orthorhombic Al2 As1 Ga1 P2 in Imm2, neutral Al(Ga), 30-atom cell, from the pure elements by GGA-PBE (remark: doubtful: it includes the strain energy of another functional's geometry) -> ΔEf -0.39 eV